{"formula": "ScTiRu2", "sg": "P4/mmm, #123", "xc": "r2SCAN", "Sc 3d projected DOS at the Fermi level (states/eV per Sc atom)": 0.27, "Ti 3d projected DOS at the Fermi level (states/eV per Ti atom)": 0.45, "Ru 4d projected DOS at the Fermi level (states/eV per Ru atom)": 0.26}